Calculated properties

| crystal | symmetry | case | method | remark | result |
|---|---|---|---|---|---|
| NiSi | Pnma, #62 | substitutional antimony on the silicon site (Sb<sub>Si</sub>) | RPBE | not checked against measurements | E<sub>f</sub> − E<sub>f</sub>,min for Sb sites, Ni-rich limit bounded by zero native defect formation energy 0.00 eV; E<sub>f</sub> − E<sub>f</sub>,min for Sb sites, Si-rich limit bounded by zero native defect formation energy 0.00 eV; ΔE<sub>f</sub> relative to the most stable Sb site (midpoint chemical potentials) 0.00 eV |
| Al<sub>3</sub>Sc | Pm-3m, #221 | substitutional antimony on the aluminum site (Sb<sub>Al</sub>) | RPBE | not checked against measurements | E<sub>f</sub> − E<sub>f</sub>,min for Sb sites, Al-rich limit bounded by zero native defect formation energy 0.00 eV; E<sub>f</sub> − E<sub>f</sub>,min for Sb sites, Sc-rich limit bounded by zero native defect formation energy 0.00 eV; ΔE<sub>f</sub> relative to the most stable Sb site (midpoint chemical potentials) 0.00 eV |